First-principles data

With PBEsol, we obtain for CsLaO2 [P63/mmc] an electron effective mass of 0.53 m_e.
Calculations on Na2TaNbO6 [R3] (under biaxial strain of -1% in the (0001) plane) with PBE yield an electron effective mass of 0.77 m_e.
Calculations on Ga2Al3Sb2As3 [Cm] with r2SCAN yield an electron effective mass of 0.27 m_e.
With PBEsol, we obtain for ordered Hf0.5Zr0.5S2 [P2/m] (under biaxial strain of -1% in the (100) plane) (remark: doubtful) an electron effective mass of 0.48 m_e.
With PBE+D3(BJ), we obtain for GaAlN2 [P3m1] (-1% uniaxial strain along [0001]) an electron effective mass of 0.25 m_e.
Calculations on TlPbBr3 [Pm-3m] with LDA yield an electron effective mass of 0.58 m_e.
With rSCAN, we obtain for KCrO2 [C2/m] an electron effective mass of 1.75 m_e.
With MS2, we obtain for Ge3Si3N8 [P31c] an electron effective mass of 0.35 m_e.
With PBEsol, we obtain for CaSnZr2O6 [P4/mmm] (remark: doubtful) an electron effective mass of 0.70 m_e.
Calculations on BaS2 [C2/c] with AM05 yield an electron effective mass of 0.42 m_e.
With mBJ, we obtain for ScInO3 [Cm] an electron effective mass of 0.44 m_e.
Calculations on Ga7P4As3 [R3] with LDA yield an electron effective mass of 0.07 m_e.